Computed values

HSE06 gives orthorhombic Cd4Sn4Se7Te (Pmm2) a theoretical smallest direct gap of 0.390 eV. RS-DDH predicts that hexagonal LiI (P63/mmc) has a theoretical smallest direct gap of 5.962 eV. Experiment gives LiI (NaCl structure, Fm-3m) a band gap of 6.1 eV. WC gives tetragonal Tl2SeCl4Br2 (I4/mmm) a theoretical smallest direct gap of 2.495 eV. DD-PBE0 gives monoclinic ordered In0.5Al0.5Cl3 (C2) (under uniaxial strain of +1% in the [100] direction) a theoretical smallest direct gap of 6.700 eV and a median optical excitation energy of 12.50 eV.